First-principles data

Sc2Sb2Se3Te3 (Cm); rev-vdW-DF2; formation energy -0.77 eV/atom
zinc-blende ZnS; DFT (PBEsol); formation energy -0.82 eV/atom; vs experimental value: formation enthalpy -205.98 kJ/mol (sphalerite, 298.15 K)
TmCr5Cd (P6_3/mmc); DFT (PBE); formation energy 0.33 eV/atom
Mg4Ta2Se9 (P-3c1); MACE-MPA-0 (machine-learned potential); formation energy -0.89 eV/atom
W2Mo2Se5Te3 (P3m1); PBE+D3(BJ); formation energy -0.42 eV/atom
V4S7Se (R3m); SevenNet-l3i5 (machine-learned potential); formation energy -0.77 eV/atom
lead nickel tungstate (I4/m); DFT (r2SCAN); formation energy -1.73 eV/atom
Co3Pt2Ni3 (Pm); LAK (remark: doubtful: it includes the strain energy of another functional's geometry); formation energy 0.01 eV/atom